DFT results

* fcc Ir: GGA-PBEsol (remark: not checked against measurements) G/A (ballistic) across (001) 2.05 ×10¹⁵ S/m², G/A (ballistic) across (110) 2.04 ×10¹⁵ S/m², G/A (ballistic) across (111) 1.93 ×10¹⁵ S/m², ballistic conductance per area, mean over all planes 2.04 ×10¹⁵ S/m²
* CrB-type HfNi, r²SCAN geometry, a < c < b setting: LAK G/A (ballistic) across (001) 0.443 ×10¹⁵ S/m², G/A (ballistic) across (100) 0.600 ×10¹⁵ S/m², G/A (ballistic) across (010) 0.514 ×10¹⁵ S/m², G/A (ballistic) across (110) 0.594 ×10¹⁵ S/m², G/A (ballistic) across (101) 0.587 ×10¹⁵ S/m², G/A (ballistic) across (011) 0.466 ×10¹⁵ S/m²
* hexagonal yttrium nickel phosphide Y2Ni12P7 (space group No. 174), relaxed using the r2SCAN functional: GGA-PBEsol G/A (ballistic) across (0001) 0.406 ×10¹⁵ S/m², G/A (ballistic) across (10-10) 0.161 ×10¹⁵ S/m², G/A (ballistic) across (11-20) 0.162 ×10¹⁵ S/m², G/A (ballistic) across (10-11) 0.376 ×10¹⁵ S/m²
* orthorhombic Ni3Sn2, at the r2SCAN equilibrium geometry, lattice constants ordered b < a < c: HSE G/A (ballistic) across (111) 0.532 ×10¹⁵ S/m²